Simulation summary

monoclinic HfO2, (Nb_{Hf} + F_{i}) complex, charge -2, spin 1, about C1 symmetry, nucleus: Hf with 7 O at 2.03 to 2.35 Å and 1 F at 2.27 Å, 3.38 Å from the atom with the most spin by r²SCAN on HSE06 geometries (remark: hardly checked against measurements for such a metal; the isotropic part lacks core polarization) -> isotropic component of the ¹⁷⁷Hf hyperfine tensor 4.67 MHz, ¹⁷⁷Hf dipolar HFC A_dip (A∥ = A_iso + 2A_dip) -0.14 MHz